amorphous In-Zn mixed oxide with a molar In-to-Zn ratio of 2:1, O atom (bonded to 1 In and 2 Zn; to 3 In and 1 Zn without the defect; 3.70 Å from the defect) at an O vacancy (charge +2; the missing O was bonded to 1 In and 3 Zn; nearest metals Zn at 1.9 Å, Zn at 2.3 Å, Zn at 2.4 Å, In at 2.5 Å and In at 3.3 Å) | LAK on r2SCAN geometries (remark: such values missed their lab check; a learned potential made the glass) | nuclear quadrupole coupling constant C_Q of ¹⁷O: 4.38 MHz
m-HfO2, missing O atom neighboring Zr replacing Hf (VO–ZrHf), charge +1, spin 1/2, on the O site with 3 Hf at a mean 2.08 Å, about C1 symmetry, nucleus: Zr with 6 O at 2.03 to 2.24 Å, part of the defect and with the most spin | r2SCAN on HSE06 geometries (remark: the isotropic part is numerically unsure by about 3 MHz; the isotropic part lacks core polarization; in a test radical the isotropic part was over 25% off the all-electron value) | a_iso(⁹¹Zr): -85.2 MHz
zinc-blende GaP [F-43m], interstitial Al, charge +1 | DFT (r2SCAN) | dNN(Al–P): 2.33 Å | k_stretch(Al–P) for the nearest P: 7.6 eV/Å² | aluminum–phosphorus separation for the 2nd through 4th closest neighboring phosphorus atoms: 2.43 Å | radial force constant kr between Al and each of the 2nd to 4th closest neighbouring P atoms: 4.9 eV/Å² | dNN(Al–Ga): 2.56 Å | k_stretch(Al–Ga) for the nearest Ga: 4.7 eV/Å²
GaAs, W replacing Ga (WGa), charge 0, spin 1/2, about D2d symmetry, nucleus: As with 1 W at 2.45 Å and 3 Ga at 2.47 Å, 2.45 Å from the atom with the most spin, mean of 4 alike | PBEsol on HSE06 geometries (remark: the ground state is unsure; the isotropic part lacks core polarization; in a test radical the isotropic part was over 25% off the all-electron value) | ⁷⁵As isotropic hyperfine coupling constant a_iso: -34.3 MHz | b(⁷⁵As) (anisotropic hf term, A∥ = a + 2b): -3.24 MHz
bare TiN(100) surface, surface Ti atom (bonded to 5 N, and to Cl of the adsorbate; level with the adsorbate-free surface's top heavy atom; one of 2 alike) beside the adsorbed product of the step TiCl4 → TiCl3* + Cl*, surface coverage 0.86 nm⁻² | PBEsol ΔSCF on r2SCAN+rVV10 geometries (remark: its lab check passed, but had no case like this; not fully relaxed in its magnetic state; the product may have lower forms) | Ti 2p3/2 chemical shift referenced to the substrate's own Ti 2p3/2 line: 0.10 eV
gaseous Mn(O2CH)2, name: bis(formato)manganese | CCSD(T)//ωB97X-D3(BJ) (remark: not checked against measurements) | adiabatic IP: 8.95 eV
Ni2Al3 [P-3m1], Nb migration by the vacancy mechanism, on Al's site, paired with a vacancy of Al | optB86b-vdW on r2SCAN geometries (remark: the same calculation in r2SCAN missed its lab check; a structure wasn't relaxed in its final electronic state; an upper bound) | Q at fixed vacancy concentration: 0.41 eV
decomposition of AlH(CH3)2* to AlH(CH3)* + CH3* on the (110) face of IrAl terminated by both aluminum and iridium and carrying 3.9 Al adatoms per square nanometer, 1.02 nm² surface supercell | RPBE//rev-vdW-DF2 (remark: it may split as it lands; the saddle is mainly another motion than the bond's breaking) | forward activation barrier from the adsorbed reactant: 0.81 eV
amorphous In-Ga-Zn oxide (In:Ga:Zn = 1:4:1), O atom (neighbours Ga at 1.79 Å (which has 4 O), Ga at 1.84 Å (5 O), Ga at 2.08 Å (6 O)), defect-free, quenched sample 1, 1 eV broadening, energy scale calibrated to ZnO's measured peak | r2SCAN with a full core hole (remark: such values missed their lab check; a learned potential made the glass) | E_onset (O K-edge, σ = 0.25 Mb): 532.67 eV | centre of gravity of the oxygen K-edge X-ray absorption spectrum over 528–548 eV: 539.00 eV | O K-edge XAS peak position (1st of 2 peaks): 534.7 eV | energy position of oxygen K-edge XANES peak 2 of 2: 539.0 eV
Mn5/Rh(111), adsorbed without reacting with the surface | r2SCAN+rVV10 (remark: this method missed its lab check; the program warned about an electronic state; the slab's magnetism may be an artefact) | energy change on going from the flat-lying to the heaped or upright form: 1.71 eV
the gas-phase dissociative electron attachment e⁻ + BPhCl2 → BPhCl + Cl⁻ | r2SCAN-D4//ωB97X-D3(BJ) (remark: not checked against measurements) | minimum energy thermochemically required for the reaction at 0 K: 1.53 eV
c-C5H5(a) + O(a) → c-[CCHCHCHCH](a) + OH(a) on Ir(100) | r2SCAN+rVV10//rev-vdW-DF2 (remark: the same calculation in rev-vdW-DF2 missed its lab check) | ETS − EIS, with the reactants adsorbed separately as the initial state: 1.09 eV
gas-phase dissociation AlMe2(iPr-amd)⁻ → AlMe(iPr-amd)⁻ + CH3, iPr-amd: N,N'-diisopropylacetamidinato | ωB97M-V//ωB97X-D3(BJ) (remark: not checked against measurements; the ion is at best metastable; a dipole-bound anion wouldn't show in this basis) | dissociation energy D_0: 2.68 eV
the aqueous cleavage of the Si-N bond of Si(CH3)(NH2)2-NHSiH3 (a cluster model of SiCN) by H2F3⁻, 3 further explicit waters, etchant at 1 mol/L, associative path | ωB97M-V/SMD//B3LYP-D4 (remark: this method missed its lab check) | Gibbs free energy of association of the separated reactants into the reactant complex at 25 °C: -12.7 kJ/mol | Gibbs free energy of the first transition state (Si-F bond formation) relative to the separated reactants at 25 °C: 10.6 kJ/mol | free-energy difference at 25 °C (first intermediate, an adduct, minus separated reactants): -39.9 kJ/mol | Gibbs free energy of TS2 (2 H transfers) relative to the separated reactants at 25 °C: -22.5 kJ/mol | free energy of intermediate 2 (an adduct) with respect to the isolated reactants at 25 °C: -46.4 kJ/mol | relative Gibbs energy of the third transition state (Si-F bond formation, 25 °C, separated reactants = 0): -10.9 kJ/mol
aqueous conversion of [Zn(C2H3O2)3(H2O)3]⁻ (octahedral, singlet, ligand bound by 3 carboxyl O) to [Zn(C2H3O2)3(H2O)2]⁻ (trigonal bipyramidal, singlet, ligand bound by 3 carboxyl O), balanced by liquid water; ligand, in any protonation state: acetate | r2SCAN-D4/SMD//B3LYP-D4 with no outer waters (remark: not checked against measurements) | standard-state Gibbs free energy change (25 °C): -5.4 kJ/mol
amorphous Ga-Zn mixed oxide with a molar Ga-to-Zn ratio of 2:1, Ga atom (bonded to 4 O at 1.83 to 1.91 Å), sample 3, generated by quenching, no defect introduced | HSE06 on r2SCAN geometries (remark: such values missed their lab check; a learned potential made the glass; the sign means little, as η is near 1) | ⁷¹Ga NMR quadrupolar coupling parameter C_Q: -15.8 MHz
cubic Y2O3, interstitial H atom neighboring Ge replacing Y (H(i)–Ge(Y)), lowest formation energy configuration for each q | DFT (r2SCAN) (remark: not checked against measurements) | lowest of the three principal elastic dipole components, charge +2, Fermi level pinned to the VBM (positive = lattice dilation): -8.4 eV | elastic dipole tensor, middle principal component, q = +2, EF at VBM, positive if the defect expands the lattice: -7.3 eV | largest principal value of the elastic dipole tensor in charge state +2 with the Fermi level at the VBM (positive for lattice expansion): -3.3 eV
Cl_O-doped Zn2SnO4 (P4122) at 6.25% site fraction, 3.1×10²¹ Cl/cm³, periodic array of neutral dopants, site beside 3 Zn and 1 Sn, at the undoped r2SCAN lattice, no spin-orbit coupling | LAK on r2SCAN geometries (remark: not checked against measurements) | doped-to-undoped band velocity ratio at the Fermi surface, corrected for supercell band folding: 0.94 | band-unfolding weight on the Fermi surface: 90 % | Cl-projected weight of the band at EF: 3.6 % | projected weight of the undoped band on the atom to be replaced, at the Fermi surface: 3.4 %
a-In–Ga–Zn–O with cation ratio In:Ga:Zn = 4:1:1, Zn atom (bonded to 4 O at 1.97 to 2.02 Å), sample 5, generated by quenching, no defect introduced | DFT (r2SCAN) (remark: such values missed their lab check; a learned potential made the glass) | QCC C_Q for Zn-67: 8.7 MHz | EFG asymmetry parameter η: 0.64
(101)-oriented alpha-cristobalite SiO2 with 4.9 Q3 Si-OH surface sites per nm², band of the O-H stretch of weakly hydrogen-bonded OH bonded to Si (the lower in wavenumber of 2 such; 2 modes per cell) at the reacting site before the step O-SiMe3* + Si2Cl6 → O-Si(SiCl3)Cl2* + SiMe3Cl (earlier: SiMe3(NMe2) binds at O-H and loses NMe2 as HNMe2; SiCl3 = trichlorosilyl), 1.6 nm² supercell | r2SCAN+rVV10 (remark: such values missed their lab check in r2SCAN+rVV10) | ω_harm (intensity-weighted mean): 3692 1/cm | harmonic freq. (deuterated, H → D): 2689 1/cm
amorphous CaMgSi2O6, reaction Mg-O + NH3 → Mg-NH2 + H-O of one molecule with one Mg-O bond, at one 1.97 Å bond picked for a low product, with the attacked Mg bonded to 4 O, and the leaving O to 1 Si and 2 Mg at angles of 112° and 125° to the bond | PBE0-D3(BJ) on r2SCAN+rVV10 geometries (remark: barely checked against measurements; a learned potential made the glass; other bonds change too; probably about 0.2 eV too low, to judge by coupled cluster on molecules; the search is unsure in glasses with a metal; includes the molecule's move from another atom, where it may react more easily; the attacked bond doesn't fully break) | reaction barrier measured from the molecule's most stable state beside the bond: 1.52 eV
Ti5Si3 [P63/mcm], dissolved Y, rich limits set by the pure elements or spontaneous vacancies, ignoring other compounds | PBEsol on r2SCAN geometries (remark: the same calculation in r2SCAN missed its lab check; this route is in doubt) | Ti-rich equilibrium activation enthalpy of diffusion via V_Ti, with its most stable site as the zero of energy: 5.74 eV | activation energy for Ti-vacancy-mediated diffusion at equilibrium under Si-rich conditions, referenced to the most stable site: 4.40 eV
KNbO3 perovskite, orthorhombic Amm2 film, (110) epitaxy, isotropic in-plane strain -2%, pseudocubic b ≥ a | PBEsol on r2SCAN+rVV10 geometries (remark: this method missed its lab check) | high-frequency dielectric constant along a: 5.37 | electronic dielectric constant ε∞ along b: 5.37 | ε∞ along c: 5.98
m-ZrO2, Rh replacing Zr (RhZr), charge 0, spin 1/2, about C1 symmetry, nucleus: O with 1 Rh at 2.08 Å and 3 Zr at 2.18 to 2.30 Å, 2.08 Å from the atom with the most spin | PBEsol on HSE06 geometries | ¹⁷O isotropic hyperfine coupling constant: -4.46 MHz | uniaxial hyperfine constant b of the oxygen-17 nucleus (A∥ = a + 2b): -6.59 MHz | eQV_zz/h at the ¹⁷O nucleus: -3.48 MHz | N↑ − N↓ in the atom's Voronoi cell: 0.039 electrons
corundum (Al2O3), As replacing Al (AsAl), net magnetization 1 μB (q = +1), 0 μB (q = 0) | HISS + one-dimensional multiphonon theory with HSE06 coupling (remark: one charge is never the lowest (negative U); other routes probably dominate; such values missed their lab check badly, and real capture can be far faster) | electron trapping cross-section at 300 K, direct multiphonon mechanism, trap charge +1 before capture: 3.4e-24 cm²
Y monomer on W(110) | RPBE (remark: the same calculation in r2SCAN+rVV10 missed its lab check on metal adatoms) | E_ads (vs. isolated atom, negative = bound): -4.784 eV
Si-doped tetragonal Hf0.25Zr0.75O2 (P42/nmc) with 3.12% of the cation sites substituted, stress-free, Zr24Hf7SiO64 SQS supercell, one configuration | r2SCAN+rVV10 | ⟨Z*⟩ of Si: 3.80 e | ⟨Z*⟩ of Zr: 5.41 e | ⟨Z*⟩ of Hf: 5.35 e | ⟨Z*⟩ of O: -2.67 e
gaseous SrCp2, name: bis(cyclopentadienyl)strontium | binary-encounter-Bethe (BEB) theory on G0W0 levels//ωB97X-D3(BJ) (remark: not checked against measurements) | energy of the electron-impact ionisation cross-section maximum: 66 eV
wurtzite ZnO with 25% Be on the cation sublattice, film orientation (0001), biaxial strain +2%, one Zn36Be12O48 SQS, switching path: uniform, via layered hexagonal | DFT-LDA (remark: not checked against measurements) | polarization reversal barrier: 198.2 meV per formula unit | total energy change on polarization reversal with the dopant configuration frozen: -2.4 meV per formula unit | spontaneous polarisation along c, taken as half the switched charge: 87.2 μC/cm2
amorphous In-Zn oxide (In:Zn = 1:2), In atom (bonded to 5 O; to 4 O without the defect; 3.46 Å from the defect) at interstitial H (charge +1; as a hydroxyl; nearest metals Zn at 2.3 Å, Zn at 2.4 Å, Zn at 2.5 Å, In at 2.6 Å and Zn at 2.7 Å) | HSE06 on r2SCAN geometries (remark: such values missed their lab check, which had only other elements; a learned potential made the glass; includes a lasting rearrangement of the glass) | ¹¹⁵In quadrupole coupling C_Q (eQV_zz/h): -318 MHz
amorphous In-Ga mixed oxide with a molar In-to-Ga ratio of 2:1, O atom (bonded to 3 In and 1 Ga at 1.90 to 2.26 Å), sample 6, generated by quenching, no defect introduced | DFT (r2SCAN) (remark: such values missed their lab check; a learned potential made the glass) | nuclear quadrupole coupling constant C_Q of ¹⁷O: 1.96 MHz | EFG asymmetry parameter η: 0.67
a-In–Ga–Zn–O with cation ratio In:Ga:Zn = 1:3:6, O atom (bonded to 1 Ga and 2 Zn at 1.90 to 2.01 Å), sample 6, generated by quenching, no defect introduced | HSE06 on r2SCAN geometries (remark: such values missed their lab check; a learned potential made the glass) | nuclear quadrupole coupling constant C_Q of ¹⁷O: 5.09 MHz